Computed values

When CuNiTa [P-6m2] is calculated with MACE-MPA-0 (machine-learned potential), the incompressibility is 187 GPa.

When Cs3RbTe2 [P-4m2] is calculated with PBEsol, the heat of formation is -1.0 eV per atom.

We ran r²SCAN on AgCo3C [Pm-3m] (remark: doubtful) and found that its incompressibility is 191 GPa.

We ran HSE06 on In3BN2As2 [Cm] (lattice parameters set to Ga3BN2As2 values) and found that its DOS within ~0.2 eV of E_F is 0.031 states/eV per atom.

When W2VNb [Fm-3m] is calculated with r²SCAN, the electron-phonon resistivity at 300 K is 7 uOhm cm.

When W5V3 [Im-3m] is calculated with r²SCAN, the heat of formation is -0.1 eV per atom.

When Cs2KInCl6 [Fm-3m] is calculated with r²SCAN0, the calculated band gap is 6.4 eV.

When Ti2ZrN [C2/m] is calculated with HISS, the calculated band gap is 0.0 eV.

When LaTa2Ir2 [Fmmm] is calculated with HISS, the volume per atom is 21 A^3/atom.

When RuCaO4 [I41/a] (+1% (001) biaxial strain, out-of-plane dimension fixed) is calculated with MACE-MPA-0 (machine-learned potential), the strain energy E_s is 1.306 meV per atom and the mean in-plane stress σ_∥ (positive = tensile) is 1.504 GPa.

We ran r²SCAN on ZnCu2GeSe2STe [P1] and found that its max. Γ phonon freq. (computed cell) is 315.9 1/cm and its mixing energy relative to Cu2ZnGeS3Te and Cu2ZnGeSe3Te in the Cm structure is 3.543 meV per atom.

When AuZr3 [P4/mmm] (lattice parameters set to Nb3Au values) is calculated with r²SCAN, the DOS within ~0.2 eV of E_F is 1.165 states/eV per atom and the average v_F is 3.430 10⁵ m/s.